DFT results

crystal; theory; work of separation W_sep [J m⁻²]; shortest interatomic distance across the interface [Å]; interface dipole potential [eV]
Fm-3m SrS(100) on P42/mnm SnO2(110), fit 2; r²SCAN+rVV10; 0.948; 2.46; -2.20